At the RPBE level, N segregated at the Σ9 (221)[1-10] symmetric tilt grain boundary in fcc Cu (A = 0.77 nm² per solute) (remark: the same calculation in r2SCAN missed its lab check) shows a lowest segregation energy, referenced to an interstitial site in bulk Cu (negative values favour segregation) of -0.39 eV.